Computed values

We ran LDA (VWN) on SnCdS2 (P4/mmm) and found that its density of states N(E) averaged over approximately EF ± 0.2 eV is 0.180 states/eV per atom and its average vF is 7.482 10⁵ m/s.
We ran DFT (r2SCAN) on an atomically thin sheet of SnSb2Te4 (biaxially strained in plane by +3%) and found that its energy difference ΔE with respect to the unstrained lattice is 13.54 meV atom⁻¹ and its average in-plane stress σ2D (+ tensile, − compressive) is 2.910 N/m.
We ran DFT (PBEsol) on hexagonal Pt5La (P6/mmm) (biaxial ε∥ = -1.5%, (0001) plane) and found that its a-axis length is 5.302 Å, its unit cell dimension c is 4.421 Å, its crystal density is 17.19 g cm⁻³, its average nearest-neighbor distance ⟨dNN⟩ is 2.732 Å, its smallest first-neighbour distance of platinum is 2.651 Å and its distance from platinum to the furthest atom in its first coordination sphere is 2.689 Å. In experiments on unstrained Pt5La (Cu5Ca type, P6/mmm), a = 5.386, c = 4.378 Å.
When monoclinic Ga5InP3As3 (Pm) (under uniaxial strain of -4.5% in the [100] direction) is calculated with DFT (PBEsol), the distance from gallium to the furthest atom in its first coordination sphere is 2.457 Å and the mean lateral strain ε_lat is 1.174 %.